Calculations on a parallel bilayer of GaS in AbbA AbbA stacking (at -2% biaxial strain, sites lettered from the bottom, anions in capitals) with DFT-LDA (remark: not checked against measurements) yield a relative energy with respect to AbbA BccB stacking of 46.36 meV per unit cell and an interlayer distance between facing atomic planes of 3.712 Å.